At the LAK on r2SCAN geometries level, an O atom (bonded to 1 In, 1 Ga and 2 Zn; 2.56 Å from the defect) at an O vacancy (charge +2; the missing O was bonded to 2 Ga and 2 Zn; nearest metals Ga at 2.1 Å, Zn at 2.2 Å, Zn at 2.3 Å, Ga at 2.3 Å and In at 3.4 Å) in a-InGaZnO4 obtained at a quenching rate of 3 K ps⁻¹ (remark: such values missed their lab check; a learned potential made the glass) shows a ¹⁷O quadrupolar coupling constant C_Q of -3.64 MHz.